First-principles data

At the optB88-vdW//rev-vdW-DF2 level, CH3N(C)CH2CNCH2 adsorbed on Co(0001) (remark: the same calculation in rev-vdW-DF2 missed its lab check) shows a formation energy E_f with respect to gaseous CH4, NH3 and H2 of 5.89 eV.

At the r²SCAN level, the N_O defect in a-In-Ga-Zn-O with a cation ratio of In:Ga:Zn = 3:1:2 (at an O site with original In–O bond lengths of 2.03, 2.05 and 2.08 Å, EF at the CBM, referenced to ½N2 and ½O2) (remark: a learned potential made the glass; not checked against measurements, and a related check on crystals missed; one site in one model; the holes would rather be in the valence band) shows a formation energy in charge state +1 of 6.24 eV.

At the rev-vdW-DF2 level, Ru(dmpd) adsorbed on Ru(10-11) (dmpd: 2,4-dimethylpentadienyl) (remark: this method missed its lab check) shows a formation energy (reference species: Ru(s), CH4(g), H2(g)) of 4.61 eV.

At the RPBE//rev-vdW-DF2 level, CH3CH2C(O)CHCHCHCH* on Rh(111) (remark: the same calculation in rev-vdW-DF2 missed its lab check) shows a formation energy E_f with respect to gaseous CH4, H2O and H2 of 8.38 eV.

At the HISS level, incorporated water (one molecule, as H2O or two hydroxyls) in amorphous In-Ga-Zn-O with [In]:[Ga]:[Zn] = 3:1:1 (at a site beside a void where it rests at charge 0 as a whole molecule, with O bonded to In at 2.33 Å, In at 2.59 Å, Fermi level at the conduction band minimum, against water vapour) (remark: a learned potential made the glass; not checked against measurements, and a related check on crystals missed; without dispersion; one site in one model) shows a formation energy in charge state 0 of -0.68 eV.

At the RPBE//rev-vdW-DF2 level, CH3CH(C)NCHCNC adsorbed on Ni(111) (remark: the same calculation in rev-vdW-DF2 missed its lab check) shows a formation energy E_f with respect to gaseous CH4, NH3 and H2 of 11.01 eV.

According to HSE06 (relaxed in HSE06), chlorine interstitial defect in a-In-Zn-O, In/Zn = 1/1 (at a site where it rests at charge -1 as a chloride ion, with Cl bonded to Zn at 2.33 Å, Zn at 2.48 Å, Zn at 2.48 Å, In at 2.90 Å, Fermi level at the conduction band minimum, against ½Cl2) (remark: a learned potential made the glass; not checked against measurements; one site in one model; includes a lasting rearrangement of the glass) has a formation energy in charge state -1 of -0.06 eV.

According to HSE06, N on O's site in amorphous Ga2O3 (at an O site originally bonded to Ga at 1.86 Å, Ga at 1.89 Å, Ga at 1.96 Å, Fermi level at the conduction band minimum, against ½N2 and ½O2) (remark: a learned potential made the glass; not checked against measurements, and a related check on crystals missed; a single hole may be bound too weakly; one site in one model) has a formation energy in charge state 0 of 4.53 eV.

According to HISS, a substitutional nitrogen impurity (N_O) in an amorphous oxide of Ga and Zn in the atomic ratio 2:1 (in place of an O atom that was bonded to Ga at 1.81 and 1.88 Å and Zn at 1.99 Å, Fermi level at the bottom of the conduction band, with 1/2 N2 and 1/2 O2 as references) (remark: a learned potential made the glass; not checked against measurements, and a related check on crystals missed; one site in one model) has a formation energy in charge state +1 of 6.99 eV and a formation energy in charge state -1 of 3.40 eV.

At the HSE06 level, an O vacancy near the interface of SiO2 on Si(001) under 1.5% biaxial compression (0.3 Å into the Si from interface 1, at a site bonded to 2 Si, Fermi level at the VBM of Si, against O2 molecules) (remark: one site in one model; not checked against measurements) shows a defect formation energy in charge state 0 of 4.74 eV.

According to optB88-vdW//rev-vdW-DF2, Cp adsorbed on Si-terminated NiSi2(111) (remark: the same calculation in rev-vdW-DF2 missed its lab check) has an E_f (vs. CH4(g), H2(g)) of 5.10 eV.

According to r2SCAN+rVV10//rev-vdW-DF2, Ta((CH3)3CN)(N(CH3)2)(NH3) adsorbed on N-terminated ε-TaN(10-11) (remark: the same calculation in rev-vdW-DF2 missed its lab check) has a formation energy referenced to solid Ta and gas-phase CH4, NH3 and H2 of 0.52 eV.

At the rev-vdW-DF2 level, cyclo-C(CH2CH3)CH2CH2CH2CH2 adsorbed on the Al/Co-terminated CoAl(110) surface (remark: this method missed its lab check; some starts fell apart, so it may be short-lived) shows an E_f (vs. CH4(g), H2(g)) of 5.00 eV.

At the RPBE//rev-vdW-DF2 level, Mo(CO)4 adsorbed on Mo(111) (remark: the same calculation in rev-vdW-DF2 missed its lab check) shows a formation energy referenced to solid Mo and gas-phase CH4, H2O and H2 of 5.55 eV.

At the r²SCAN level, the F_O defect in a-In-Ga-Zn-O with a cation ratio of In:Ga:Zn = 4:1:1 (at an O site with original In–O bond lengths of 2.11, 2.11 and 2.11 Å, EF at the CBM, referenced to ½F2 and ½O2) (remark: a learned potential made the glass; not checked against measurements; one site in one model; may include the glass's own relaxation; in a larger cell the conduction band may take its electrons) shows a formation energy in charge state -1 of 0.79 eV.

According to HISS, interstitial C near the SiO2/4H-SiC interfaces on both polar faces (6.1 Å into the 4H-SiC from interface 2, the C face, (000-1), of 4H-SiC against SiO2, bonded to 1 C + 2 Si at charge +2, bonded to 4 Si at charge -2, Fermi level at the VBM of 4H-SiC, against graphite) (remark: one site in one model; not checked against measurements) has a defect formation energy in charge state +1 of 4.71 eV and a defect formation energy in charge state 0 of 6.41 eV.

According to r²SCAN, O interstitial near the amorphous HfO2/amorphous InGaZnO4 interface (1.8 Å into the amorphous HfO2 from interface 1, bonded to 3 Hf at charge +2, bonded to 1 Ga + 2 Hf + 1 In at charge -2, Fermi level at the VBM of amorphous InGaZnO4, against O2 molecules) (remark: one site in one model; the defect moves or rebonds away from this site; not checked against measurements) has a defect formation energy in charge state 0 of 0.44 eV and a defect formation energy in charge state -1 of 2.33 eV.

According to r²SCAN, O interstitial in amorphous In-Ga-Zn-O (In:Ga:Zn = 2:3:1) (peroxo site, q = 0 geometry: d(O–Ga) = 1.94 Å, d(O–In) = 2.12 Å, d(O′–Ga) = 2.00 Å, d(O′–In) = 2.61 Å, EF = EC, vs. ½O2) (remark: a learned potential made the glass; not checked against measurements, and a related check on crystals missed; one site in one model; includes a lasting rearrangement of the glass) has a formation energy in charge state -2 of -1.76 eV.

At the optB88-vdW//rev-vdW-DF2 level, CH2NH2 on Si-terminated Mo3Si(110) (remark: the same calculation in rev-vdW-DF2 missed its lab check) shows a formation energy E_f with respect to gaseous CH4, NH3 and H2 of 0.24 eV.

At the optB88-vdW//rev-vdW-DF2 level, surface-bound CHCCHCCH on PtSi (011) in the b < a < c axis setting, Si-terminated (remark: the same calculation in rev-vdW-DF2 missed its lab check) shows an E_f (vs. CH4(g), H2(g)) of 6.72 eV.

According to RPBE//rev-vdW-DF2, SiOC(CF3)(CHC(CF3)(O))/Ir(111) (remark: the same calculation in rev-vdW-DF2 missed its lab check; some starts fell apart, so it may be short-lived) has an E_f vs. H2O(g), CH4(g), SiH4(g), HF(g) and H2(g) of 10.58 eV.

At the rev-vdW-DF2 level, CH2NH2 on the mixed aluminum/iridium-terminated IrAl (110) surface (remark: this method missed its lab check) shows a formation energy E_f with respect to gaseous CH4, NH3 and H2 of 0.35 eV.

According to r²SCAN, N on O's site in amorphous InGaZnO4 of low density (5.24 g/cm³) (at an O site originally bonded to Ga at 1.81 Å, Ga at 1.85 Å, Zn at 2.01 Å, Fermi level at the conduction band minimum, against ½N2 and ½O2) (remark: a learned potential made the glass; not checked against measurements, and a related check on crystals missed; a single hole may be bound too weakly; one site in one model; may include the glass's own relaxation) has a formation energy in charge state 0 of 4.49 eV.

According to r2SCAN+rVV10//rev-vdW-DF2, adsorbed CH3CHCHC on Si-terminated C54-TiSi2(111) (remark: the same calculation in rev-vdW-DF2 missed its lab check) has an E_f (vs. CH4(g), H2(g)) of 4.38 eV.

According to r2SCAN+rVV10//rev-vdW-DF2, OH on Al-terminated RuAl(100) (remark: the same calculation in rev-vdW-DF2 missed its lab check) has an E_f (vs. H2O(g), H2(g)) of -1.34 eV.

According to HISS, one added water molecule (whole or as two hydroxyls) in amorphous Ga-Zn oxide (Ga:Zn = 5:1) (at a site beside a void where it rests at charge 0 as two hydroxyls, with O bonded to Ga at 1.93 Å, Ga at 2.11 Å, Ga at 2.11 Å, and O bonded to Ga at 1.93 Å, Ga at 1.97 Å, Fermi level at the conduction band minimum, against water vapour) (remark: a learned potential made the glass; not checked against measurements, and a related check on crystals missed; without dispersion; one site in one model) has a formation energy in charge state 0 of -0.51 eV.

According to rev-vdW-DF2, MoCp adsorbed on Mo/N-terminated β-Mo2N(001) (remark: this method missed its lab check) has a formation energy (reference species: Mo(s), CH4(g), H2(g)) of 5.12 eV.

At the HISS level, the Cl_O defect in a-In-Ga-Zn-O with a cation ratio of In:Ga:Zn = 10:1:1 (O site coordinated by one Zn (1.97 Å), two In (2.13, 2.21 Å) and one Ga (2.15 Å) in the pristine host, Fermi level at CBM, relative to ½Cl2 and ½O2) (remark: a learned potential made the glass; not checked against measurements; one site in one model) shows a formation energy in charge state +1 of 1.33 eV.

According to HISS, molecular N2 at an interstitial site in a-In-Zn-O (In:Zn atomic ratio 2:1) (at a site beside a void where it rests at charge 0 as an N2 molecule, with N bonded to Zn at 2.35 Å, and N bonded to Zn at 2.23 Å, Fermi level at the conduction band minimum, against N2 gas) (remark: a learned potential made the glass; not checked against measurements; without dispersion; one site in one model) has a formation energy in charge state 0 of 1.42 eV.

At the RPBE//rev-vdW-DF2 level, SiFI adsorbed on Ni-terminated δ-Ni2Si(100) (axes b < a < c) (remark: the same calculation in rev-vdW-DF2 missed its lab check; an adsorbate has partly split) shows a formation energy referenced to gas-phase HF, SiH4, HI and H2 of -2.79 eV.

At the r2SCAN+rVV10//rev-vdW-DF2 level, Rh(CH3CH(CH2)CH3)F3 on the mixed Al/Rh termination of RhAl(110) (remark: the same calculation in rev-vdW-DF2 missed its lab check) shows a formation energy referenced to solid Rh and gas-phase CH4, HF and H2 of 0.86 eV.

At the optB88-vdW//rev-vdW-DF2 level, WO2(C2H5)Cl* on W(110) (remark: the same calculation in rev-vdW-DF2 missed its lab check; some starts fell apart, so it may be short-lived) shows a formation energy w.r.t. W(s) + CH4(g) + HCl(g) + H2O(g) + H2(g) of -2.99 eV.